Compound  Space group  Functional  Atomic volume [Å³ per atom]
tetragonal Li2Cs2SeTe  P4mm  GGA-PBEsol  30.8